Cu2ZnSiSTe3 (Cm), Hg substituting for Zn, 1 in 4 by DFT (LDA) (remark: doubtful: it includes the strain energy of another functional's geometry) → substitution energy E_sub 0.6 eV
vanadium molybdenum chromium nitride VMo2CrN4 (P3m1, trigonal), vanadium-site Ti (Ti_V), 1 in 4 by vdW-DF2 (remark: doubtful: it includes the strain energy of another functional's geometry) → substitution energy E_sub -1.0 eV
vanadium nickel silicide V2NiSi2 (C2/m, monoclinic), Ni-site Cu (Cu_Ni), 1 in 6 by DFT-r2SCAN → substitution energy E_sub 1.1 eV
β-PbO2 (P42/mnm), Sr substituting for Pb, 1 in 8 by AM05 (remark: doubtful: it includes the strain energy of another functional's geometry) → substitution energy E_sub -0.2 eV
beryllium cadmium sulfide BeCd3S4 (P-43m, cubic), S-site Te (TeS), 1 in 16 by PET-OMat-S (machine-learned potential) → substitution energy E_sub 0.9 eV
lanthanum gallium oxide La3GaO (R-3m, rhombohedral), O-site S (SO), 1 in 7 by DFT-HSE06 → substitution energy E_sub 2.8 eV
BaCa3Al8 (Cm), Zn substituting for Al (site 2 of 4), 1 in 24 by r2SCAN+SOC (remark: doubtful: it includes the strain energy of another functional's geometry) → substitution energy E_sub 0.2 eV
CaSnO3 (R-3), Fe substituting for Sn, 1 in 8 by r2SCAN+rVV10 → substitution energy E_sub 2.3 eV
In3B3P5As (P3m1), Si substituting for B (next to 3 As and 1 P), 1 in 9 by DFT-PBEsol → substitution energy E_sub -0.4 eV
Zr2TiGa2 (C2/m), Sc substituting for Ti, 1 in 7 by DFT-PBEsol → substitution energy E_sub 0.1 eV
Cu-Zn compound Cu3Zn (I4/mmm, tetragonal), Zn-site Cd (CdZn), 1 in 9 by DFT-r2SCAN → substitution energy E_sub 0.7 eV
orthorhombic SrCuO2, Sr-site Rb (RbSr), 1 in 8 by DFT-PBEsol → substitution energy E_sub 3.3 eV
InGaPAs (P-4m2, tetragonal), P-site Ge (GeP) (next to 4 In), 1 in 8 by r2SCAN+D3(BJ)-ATM → substitution energy E_sub 1.5 eV
spinel ZnGa2O4, Zn-site Ir (IrZn), 1 in 4 by DFT-PBEsol → substitution energy E_sub 6.5 eV
Zr-Pt-In compound ZrPtIn5 (P4/mmm, tetragonal), In-site Al (AlIn) (11-fold site), 1 in 20 by PET-MAD-S 1.6 (machine-learned potential) → substitution energy E_sub -0.2 eV
L12 TiPd3, Ti-site Pt (PtTi), 1 in 8 by DFT-PBEsol → substitution energy E_sub 2.3 eV